First-principles data

The (11-20) facet of InYSe2 [R3m] (film thickness 4.0 Å) was studied in LDA (remark: doubtful: it includes the strain energy of another functional's geometry), where its surface formation energy equals 0.56 J m-2.

Within N12, the (11-20) facet of ZnNiPdBa [R3m] (film thickness 6.5 Å) is found to have a density of states within about 0.2 eV of the Fermi energy of 0.635 states/eV per atom.